{"formula": "unsupported 8-cation-layer Hf0.5Zr0.5O2 (011) slab cleaved from the monoclinic P21/c phase", "case": "alternating Hf and Zr planes, 1×2 supercell, clean surfaces", "xc": "one-shot HSE06 on r²SCAN+rVV10 orbitals and geometries", "remark": "this method missed its lab check; the k-mesh can miss a band edge", "ionization energy (IE) from the bulk VBM to the mean vacuum level of the two faces [eV]": 7.05}